r2SCAN meta-GGA run on CuGaSe2 [P3m1] finished: lattice parameter a = 3.965 Å, unit-cell parameter c = 6.497 Å, ρ = 5.467 g/cm3, average nearest-neighbour interatomic distance = 2.377 Å [experiment: CuGaSe2 (chalcopyrite, I-42d): density = 5.45 g/cm³]
GGA-PBEsol run on pyrite-type SnO₂ [Pa3̄, no. 205], +1.5% shear strain between [110] and [001] finished: calculated direct band gap = 0.887 eV [experiment: SnO2 (P42/mnm): band gap = 3.6 eV (n-type)]
r²SCAN+D3(BJ) run on GeH3Cl [Cmc21], at 4 GPa finished: lowest optical-branch frequency at the BZ center (negative for an imaginary mode) = 62.49 cm-1
r2SCAN meta-GGA run on rhombohedral BSiPN₄ [R3, no. 146] finished: cell volume per atom = 11.7 Å3/atom